crystal & symmetry & system & experiment & theory & remark & E$_{form}$ [eV/atom] \\
\hline
V$_{2}$CN & P4/mmm, #123 & - & - & LDA & - & -1.0 \\
Hf$_{2}$CO & R-3m, #166 & - & - & LDA & - & -2.1 \\
Hf$_{3}$SnS$_{8}$ & - & ultrathin sheet & - & r2SCAN & - & -1.4 \\
Mn$_{3}$Co$_{3}$Ga$_{2}$ & R-3m, #166 & - & - & SevenNet-l3i5 (machine-learned potential) & - & -0.1 \\
Re3V3Pt2 & P-6m2 & - & - & PET-OMat-S (machine-learned potential) & - & -0.2 \\
Pb$_{7}$S$_{4}$Se$_{3}$ & R-3m, #166 & R-3m atomic arrangement with 29% mixed pairs & - & PET-OMat-S (machine-learned potential) & - & -0.6 \\
WMoSe4 & P-6m2 & - & - & rev-vdW-DF2 & - & -0.6 \\
Nb3Rh & Pm-3n & - & - & PBE & - & -0.3 \\
Ti3TlC & Pm-3m & - & - & optB88-vdW & - & -0.5 \\
Sn$_{4}$S$_{3}$Se$_{3}$Te$_{2}$ & P3m1, #156 & - & - & optB88-vdW & doubtful: it includes the strain energy of another functional's geometry & -0.1 \\
Ni2RhCo & Fm-3m & - & - & PBEsol & - & 0.2 \\
h-BN-type magnesium oxide & - & - & MgO (periclase, Fm-3m): formation enthalpy = -601.7 kJ/mol (298 K, coarse crystals) & PBEsol & - & -2.8 \\
TaPtSi$_{2}$ & Pmn2$_{1}$, #31 & - & - & PET-OMAD-S (machine-learned potential) & - & -0.5 \\
Mn$_{3}$Bi$_{4}$O$_{6}$F$_{6}$ & I-43m, #217 & - & - & PBE+U & - & -2.3 \\
SnReS$_{3}$Se & P3m1, #156 & - & - & PBE+D3(BJ) & - & -0.2 \\
MnFeSn$_{4}$ & I422, #97 & - & - & PBEsol & - & -0.1 \\